DFT results

Formula & Space group & Functional & Calculated minimum vertical gap between the valence and conduction bands [eV] \\
\hline
ordered Mg$_{0.5}$Zn$_{0.5}$Te & No. 122 & hybrid DFT (HSE06) & 2.72 \\